Simulation summary

* Nb3MoN4 (P-6m2, No. 187), neutral V(N) (next to 3 Mo and 3 Nb), 32-atom cell: PBEsol average DOS within approximately ±0.4 eV of the Fermi level 0.366 states/eV per atom
* Ni15RhAl16 (Fm-3m, No. 225): r²SCAN average DOS within approximately ±0.4 eV of the Fermi level 0.424 states/eV per atom
* ZrCoZnIn (F-43m, No. 216), neutral C(i), 32-atom cell: HSEsol average DOS within approximately ±0.4 eV of the Fermi level 0.340 states/eV per atom, spin polarisation near the Fermi level -19.79 %, total magnetization of the cell 9.821 μ_B, maximum spin magnetic moment on a single atom 1.849 μ_B
* V3Ag2SbS6 (P-62m), neutral Sb-on-Ag antisite, 36-atom cell: HSEsol average DOS within approximately ±0.4 eV of the Fermi level 0.310 states/eV per atom